Simulation summary

[r2SCAN+SOC] trigonal Al2NbTi3N2 (P3m1, no. 156): formation energy per atom = -1.19 eV/atom
[DFT (PBEsol)] cubic AlOs3 (Fm-3m, no. 225): calculated bandgap energy = 0.00 eV
[HSE06 hybrid DFT] rhombohedral ordered Mg0.5Zn0.5Se (R-3m, no. 166), biaxially strained by -3.6% in the (10-10) plane, cell otherwise fixed: calculated lowest direct bandgap = 1.603 eV
[rVV10] MgZnPb2Br8 (C2/m): reciprocal of the direction-averaged inverse hole effective mass = 0.816 m0, shear modulus (VRH average) = 9.31 GPa, Hill Young's modulus EH = 24.21 GPa, maximum phonon frequency at Γ (simulation cell) = 209.6 cm⁻¹, excess enthalpy over a mechanical mixture of P2/m MgPbBr4 and P2/m ZnPbBr4 = 0.836 meV/atom, Hill-averaged Poisson ratio = 0.300
[r2SCAN+D3(BJ)] trigonal Sn2ZrS5Se (P3m1, no. 156), -1.6% (0001) biaxial strain: V/N = 22.9 Å3/atom
[DFT-LDA] tetragonal CuPt2Ta (I4/mmm, no. 139): calculated bandgap energy = 0.00 eV
[LDA (VWN)] orthorhombic Li2CsSb (Pmmn, no. 59): electron effective mass = 0.21 m0
[HSE06 hybrid DFT] rhombohedral ordered Cs0.5Rb0.5H (R3m, no. 160): compression modulus = 11 GPa